First-principles data

- a-InGaZnO (In:Ga:Zn = 3:2:1), O atom (bonded to 2 In and 1 Ga; 2.87 Å from the defect) at an O vacancy with one H 2.8 Å away (charge -1; as H on metal; the missing O was bonded to 4 In; the metals nearest to the vacant site are In at 1.7 Å, In at 2.0 Å, In at 2.2 Å, In at 2.4 Å and Ga at 3.4 Å): LAK on r2SCAN geometries (remark: such values missed their lab check; a learned potential made the glass; it may ionize in a larger cell; metals trap two of the electrons, and in HSE06 such forms are almost never as stable as charge +1) ¹⁷O quadrupolar coupling constant C_Q 5.47 MHz
- wurtzite GaN in P63mc, Cd on Ga's site next to Zn on Ga's site, charge -1, spin 1/2, about C1 symmetry, nucleus: Ga with 4 N at 1.92 to 1.95 Å, 1.92 Å from the atom with the most spin: PBEsol on HSE06 geometries (remark: the isotropic part lacks core polarization) gallium-69 contact hyperfine constant -53.3 MHz, ⁶⁹Ga anisotropic hyperfine parameter b (A∥ = a + 2b) -2.06 MHz
- zinc-blende ZnTe, point defect Cu_Zn, μ_tot(q = 0) = 1 μB, μ_tot(q = -1) = 0 μB: DD-r2SCAN (remark: such values missed their lab check) lattice relaxation energy in charge state 0, starting from the relaxed structure of charge state -1 0.08 eV, HR factor, q = 0, starting at the q = -1 geometry 5.9, ħΩ (charge 0, 0/-1 configuration coordinate) 11 meV, lattice relaxation energy in charge state -1, starting from the relaxed structure of charge state 0 0.10 eV, HR factor, q = -1, starting at the q = 0 geometry 6.6, ħΩ (charge -1, 0/-1 configuration coordinate) 12 meV
- GaAl7N8 in Cm, Ba on Al's site, an ordered alloy, on the 2a site with 4 N neighbours at a mean 1.90 Å: HSE06 (remark: a lower state may be missing; the host's gap may be too narrow; not checked against measurements) (2+/+) CTL above the VBM 0.48 eV, (2+/+) CTL below the CBM 4.74 eV, (+/0) CTL above the VBM 0.74 eV, (+/0) CTL below the CBM 4.49 eV, (0/-) CTL above the VBM 1.57 eV, (0/-) CTL below the CBM 3.65 eV
- aminated (001)-oriented monoclinic HfO2 with surface densities of 3.8 nm⁻² for bridging NH2 and 3.8 nm⁻² for bridging OH, F atom (bonded to 2 Hf of the surface) of reacted WF6 (split into F5H2NW (with NH2 from the slab, on Hf and O) and F (on Hf)), surface coverage 0.95 nm⁻²: PBEsol ΔSCF on r2SCAN+rVV10 geometries (remark: not checked against measurements; the surface is metastable, as it has a lower form; other products may be lower) F 1s binding energy minus that of F bonded to W in gaseous WF6 -4.10 eV
- a-Si:H with C_H = 10 at.% (simulation cell: H12Si108), reaction Si-H + NH3 → Si-NH2 + H2 of one molecule with one Si-H bond, reacting bond 1.5 Å long, chosen for a low transition-state energy, attacked atom Si bonded to H (1.50 Å) and three Si (2.32, 2.36, 2.37 Å), leaving atom H bonded to 1 Si: r2SCAN+rVV10 (remark: this method missed its lab check on reaction energies; a learned potential made the glass; some cells of the glass have a lower form) ΔE_rxn (vs. free molecule + empty glass, by-product removed to the gas phase, negative = favourable) -0.34 eV
- interstitial H at the Σ5 (310)[001] symmetric tilt grain boundary in rock-salt TiN, one solute atom per 0.57 nm²: PBEsol (remark: not checked against measurements) segregation energy at the most stable site, relative to an interstitial site in bulk TiN (negative = favourable) -2.33 eV
- corundum (aluminum(III) oxide), Hf_Al-H_i associate, charge -1, spin 1/2, about C1 symmetry, nucleus: Al with 6 O at 1.84 to 2.00 Å, 3.45 Å from the atom with the most spin: HSE06 quadrupole coupling constant CQ(²⁷Al) -5.41 MHz, electric field gradient asymmetry parameter 0.33, atomic spin population (Voronoi partitioning) 0.003 electrons, s contribution to the site's PAW-sphere spin magnetisation 0.001 electrons, site-projected net spin of p character (PAW sphere) 0.001 electrons, d-projected spin magnetization within the atom's PAW sphere 0.001 electrons
- RuSi in Pm-3m, dissolved W, rich limits set by the pure elements or spontaneous vacancies, ignoring other compounds: r²SCAN (remark: this method missed its lab check; may not be converged with the cell's size; this route is in doubt) equilibrium activation energy Q for diffusion via Ru vacancies in the Ru-rich limit, measured from its lowest-energy site 4.86 eV, Q (V_Si mechanism, equilibrium, Ru-rich, from the most stable site) 5.48 eV, Q (V_Ru mechanism, equilibrium, Si-rich, from the most stable site) 4.59 eV, equilibrium activation energy Q for diffusion via Si vacancies in the Si-rich limit, measured from its lowest-energy site 6.29 eV
- antipolar Pbca HfO2 with a cation-site Mg fraction of 3.12% and O-site vacancy fractions of 1.56% compensating plus 1.56% uncompensated, zero external stress, random alloy modelled by one Hf31MgO62 SQS: r2SCAN+rVV10 (remark: not checked against measurements) minimum pseudocubic lattice parameter 4.987 Å, bpc (apc ≤ bpc ≤ cpc) 5.050 Å, long-axis lattice parameter of the pseudocubic cell 5.207 Å
- a-GaZnO (Ga:Zn = 2:1), Ga atom (bonded to 4 O; 2.69 Å from the defect) at an O vacancy (charge 0; the missing O was bonded to 3 Ga; nearest metals Ga at 1.4 Å, Ga at 1.9 Å, Ga at 2.7 Å, Zn at 3.2 Å and Ga at 3.5 Å): r²SCAN (remark: not checked against measurements; a learned potential made the glass; with the core hole its sign may differ) initial-state Ga 1s binding energy relative to the average for gallium in the defect-free film 0.53 eV, initial-state Ga 1s core-level binding energy shift relative to the same atom in the defect-free structure 0.23 eV
- intermediate in the aqueous cleavage of the Si-O bond of Si(OH)-O at a bridgehead of the cage Si(OSiH2O)3SiH (a cluster model of SiO2) by water (helped by H3PO4), 3 further explicit waters, etchant at 1 mol/L, associative path; at this point: adduct: ωB97M-V/SMD//B3LYP-D4 Si-O Wiberg bond order (bond to the leaving group) 0.49, IAO partial charge of the central Si 1.86 e, partial charge on the leaving oxygen from intrinsic atomic orbital analysis -0.98 e
- clean (101) face of TiO2 in the anatase structure, C atom (bonded to 2 O and C) of intact adsorbed EtCOOH, surface coverage 0.86 nm⁻²: r2SCAN on r2SCAN+rVV10 geometries (remark: less sure, as electrons probably drifted into a level that the hole pulls down) QTAIM charge of C in the presence of the core hole, including the hole's charge 0.51 e, extra electrons in the adsorbate's Bader volumes with the core hole relative to the ground state (overestimate of charge transfer) 0.23
- reaction of Si(OH)3(CH2Si(OH)3) with HF in water to yield Si(OH)3(CH3) and SiF(OH)3, undissociated solutes at 1 mol L⁻¹ in pure water, no explicit solvent molecules: LC-ωPBE-D3(BJ)/SMD//B3LYP-D4 (remark: checked against only a few measurements; the continuum hydrates HF too weakly) G(products) − G(reactants) at 25 °C -119.7 kJ/mol
- Bi diffusion along the coincidence interface of Cu(111) with Ru(0001), coincidence lattice with 13:12 surface cells, θ = 16.1°, ε(Ru) = -2.7%, -2.7%: PBEsol (remark: the same calculation in r2SCAN missed its lab check; an idealized interface) Q along [-101] (formation + migration) 1.50 eV, Q along [1-21] (formation + migration) 1.50 eV, minimum activation energy over directions, referenced to bulk diffusion -0.07 eV, activation energy in the easiest direction minus the bulk value, plus the segregation energy -0.56 eV
- β-trisilicon tetranitride, Ti_Si-V_N associate, N site, CN = 3 (Si), d_avg = 1.73 Å, M = 1 μB (q = 0), 0 μB (q = -1): r2SCAN + one-dimensional multiphonon theory with HSE06 coupling (remark: other routes probably dominate; such values missed their lab check badly, and real capture can be far faster) direct multiphonon electron capture cross-section at 300 K, charge state 0 1.4e-23 cm²
- a-InGaO (In:Ga = 1:5), O atom (neighbours Ga at 1.93 Å (which has 4 O), Ga at 2.17 Å (6 O), In at 2.21 Å (6 O), In at 2.22 Å (5 O)), defect-free, melt-quenched sample 2, broadened by 1 eV, energy scale aligned to the experimental peak of ZnO: r2SCAN with half a core hole (remark: such values missed their lab check; a learned potential made the glass) X-ray absorption onset E_onset at the O K edge (0.25 Mb criterion) 532.08 eV, centroid energy of the O K-edge absorption spectrum between 528 and 548 eV 538.53 eV, 1st peak energy in O K-XANES (of 3 peaks) 533.8 eV, O K-edge NEXAFS peak energy (2nd peak out of 3) 535.3 eV, oxygen K-edge NEXAFS peak position (3rd peak out of 3) 539.2 eV
- amorphous Sc2O3, one Ne atom, at one cell's bottleneck, centred 2.14 Å from the nearest atom of the undisturbed glass, closest contact Ne to Sc 2.31 Å, at the transition state: r2SCAN+rVV10 (remark: a learned potential made the glass; bonds of the glass change; the gas only turns or shifts at the saddle) neon partial charge from Bader analysis -0.06 e, greatest distance moved by any atom of the glass 1.02 Å, strain energy E_strain of the host glass 1.88 eV
- the aqueous oxidation of the Si-Ge bond of Si(OH)-Ge at a corner of a ten-atom cage cut from silicon and capped with H, as on a (111) face, with Si elsewhere (a cluster model of SiGe) by peracetic acid, 3 further explicit waters, etchant at 1 mol/L, multistep oxidation: r2SCAN-D4/SMD//B3LYP-D4 (remark: this method missed its lab check; ωB97M-V's barriers for Ge and SiGe are far above those from measured etch rates) largest free energy barrier at 25 °C measured from the reactants or any preceding minimum 64.1 kJ/mol, log10 of the per-bond transition state theory rate in s⁻¹ at 25 °C in 1 M etchant 1.6
- one Ar atom on free-standing monolayer 1H-WS2 with a vacancy of one W and three of its S neighbours (cut from the upper face): rev-vdW-DF2 on r2SCAN+rVV10 geometries (remark: r2SCAN+rVV10 missed its lab check on the few such cases measured; the defect has reconstructed, with an atom moved to another site) energy of the upper-side physisorbed state relative to the separated gas and sheet, negative if bound -0.143 eV, energy in the potential well inside the pore with respect to the isolated gas species -0.136 eV
- the reactant complex of the gas-phase reaction Hf(CH3)2Cp2 + Si(OH)3(Si(OH)3) → Hf(Si(OH)3)(CH3)Cp2 + Si(OH)3(CH3), singlet; second reactant: a molecular model of an oxygen vacancy, which is an Si-Si bond; surface modeled: silica: ωB97X-D3(BJ) entropy minus the summed entropies of the isolated reactants, all at 1 bar and 298 K -182.5 J/(mol K), total Hirshfeld charge of the reactant 1 fragment 0.01 e
- monoclinic gallium sesquioxide, point defect Au_Ga, charge-neutral defects at octahedral gallium sites, mean over crystal directions: PBEsol (partly with r2SCAN force constants) + T-matrix and Boltzmann transport (remark: the same calculation in r2SCAN missed its lab check) lattice thermal conductivity (LTC) with 1 × 10^17 defects/cm^3 at T = 300 K 17.0 W/(m·K), lattice thermal conductivity (LTC) with 1 × 10^18 defects/cm^3 at T = 300 K 16.9 W/(m·K), lattice heat conductivity for 1 × 10¹⁹ defects per cubic centimeter at 300 K 16.4 W/(m·K), lattice contribution to the thermal conductivity at 300 K with 1 × 10²⁰ defects per cm³ 13.5 W/(m·K), lattice part of the thermal conductivity at 300 K with 1 × 10²¹ defects per cm³ 7.16 W/(m·K)
- Mo3Al in #223, vacancy-mediated migration of W, Mo sublattice, paired with V_Mo, rich limits at the elemental references or the onset of spontaneous vacancy formation, other compounds not considered: optB86b-vdW on r2SCAN geometries (remark: the same calculation in r2SCAN missed its lab check; diffusion in real samples may be far faster) Mo-rich activation energy for diffusion via equilibrium vacancies 6.57 eV, Al-rich activation energy for diffusion via equilibrium vacancies 6.26 eV
- the aqueous conversion of [Ba(C3H2O4)(H2O)8] (tricapped trigonal prismatic, singlet, ligand bound by 1 carboxyl O) to [Ba(C3H2O4)(H2O)7] (dodecahedral, singlet, ligand bound by 1 carboxyl O), balanced by liquid water; ligand, in any protonation state: malonate: LC-ωPBE-D3(BJ)/SMD//B3LYP-D4 with no outer waters (remark: not checked against measurements) standard Gibbs free energy change at 25 °C -20.4 kJ/mol
- HF-mediated scission of the B–N bond in B(NH2)(OH)–NHB(NH2)2 in water (boron nitride cluster model), microsolvated by 3 extra waters, 1 mol/L etchant, associative route: ωB97M-V/C-PCM//B3LYP-D4 (remark: this method missed its lab check) ΔG(separated reactants → reactant complex) at 25 °C 18.8 kJ/mol, Gibbs energy of activation Δ‡G for TS1 measured from the isolated reactants (formation of the B-F bond, 25 °C) 47.9 kJ/mol, free-energy difference at 25 °C (first intermediate, an adduct, minus separated reactants) -11.2 kJ/mol, Gibbs free energy of the second intermediate (adduct) relative to the separated reactants at 25 °C 20.2 kJ/mol, free energy of adduct intermediate IM3 with respect to the isolated reactants at 25 °C 6.2 kJ/mol, Gibbs free energy of the fourth transition state (B-N bond cleavage) relative to the separated reactants at 25 °C 29.9 kJ/mol
- fluorinated wurtzite ZnO(10-10) (F coverage 11.9 nm⁻²), Cl atom (in Cl4Ta; bonded to Ta, and to Zn of the surface; one of 2 alike) of reacted TaCl5 (split into Cl4Ta (on F, O and Zn) and Cl (on Zn)), surface coverage 0.75 nm⁻²: PBEsol ΔSCF on r2SCAN+rVV10 geometries (remark: its lab check passed, but had no case like this; the surface is metastable, as it has a lower form; other products may be lower) binding energy Eb of the chlorine 2p3/2 level with respect to the vacuum level of the surface without adsorbates (calibrated to one measured line) 205.93 eV
- breaking of the Si-O bond of Si(NH2)(OH)2-OSiH3 by HF together with H3PO4 in water (silicon oxynitride cluster model), reactants plus 3 explicit H2O, preformed etchant complex conc. 1 M, associative mechanism: ωB97M-V/C-PCM//B3LYP-D4 (remark: this method missed its lab check) ΔG(separated reactants → reactant complex) at 25 °C -3.4 kJ/mol, Gibbs energy of activation Δ‡G for TS1 measured from the isolated reactants (formation of the Si-F bond, 25 °C) 31.3 kJ/mol, free energy ΔG of the reaction intermediate referenced to infinitely separated reactants (adduct, 25 °C) -14.5 kJ/mol, Gibbs energy change from the separated reactants to transition state 2 (Si–O bond scission accompanied by 2 hydrogen transfers) at 25 °C 20.7 kJ/mol, ΔGPC relative to isolated reactants (T = 25 °C) 26.1 kJ/mol
- a-InGaZnO (In:Ga:Zn = 1:1:2), O atom (bonded to 2 In and 1 Zn; 3.43 Å from the defect) at an O vacancy holding two H (charge +2; as one H on metal and a hydroxyl; the missing O was bonded to 2 In and 2 Zn; nearest metals Zn at 1.9 Å, In at 2.2 Å, In at 2.5 Å, Zn at 2.6 Å and Ga at 3.3 Å): r²SCAN (remark: such values missed their lab check; a learned potential made the glass) ¹⁷O quadrupolar coupling constant C_Q 4.10 MHz, quadrupolar asymmetry parameter ηQ 0.27
- amorphous In-Ga oxide (In:Ga = 3:1), O atom (of those within 4 Å) whose 1s level changes most at an O vacancy holding one H (charge +1): HSE06 on r2SCAN geometries (remark: such values missed their lab check; a learned potential made the glass; some sites aren't minima in HSE06; some sites include a lasting rearrangement of the glass) 5-site mean of the magnitude of C_Q = eQV_zz/h for O-17 bound to 3 In and 1 Ga 2.22 MHz, size of the quadrupole coupling C_Q of ¹⁷O, mean over the 7 sites where it's bonded to 4 In 2.36 MHz
- an extra Ta atom in amorphous Ru70Ta30, relaxed from the largest voids, mean over sites: r²SCAN (remark: a learned potential made the glass) Ta Bader charge at the local minimum 1.09 e, volume assigned to tantalum at rest by Bader partitioning of the charge density 13.7 Å^3, magnetic moment of Ta at rest (not at a saddle point) 0 μ_B, shortest Ta–X distance (X = any atom), relaxed geometry 2.49 Å
- Cu (copper) in #225, cleavage fracture on a (111) plane decorated with Mn_Cu substitutional defects, 18.09 Mn atoms/nm² (1 per primitive in-plane cell), charge-neutral supercell, cleaved between atomic layers 2.06 Å apart: r2SCAN+rVV10 on r2SCAN geometries (remark: the same calculation in r2SCAN missed its lab check) segregation energy per Mn atom from the bulk to the relaxed fracture surface (negative for an embrittler) 0.09 eV, relative change in relaxed W_sep vs. the pure crystal 7.0 %
- 1T-hafnium(IV) sulfide, point defect Pt_i: G₀W₀@r2SCAN + r2SCAN+rVV10 relaxation energies (remark: a lower state may be missing; not converged with the cell's size; spin-orbit coupling matters here, and is left out; less sure for a partly filled d or f shell; not checked against measurements) (3+/2+) CTL above the VBM 0.53 eV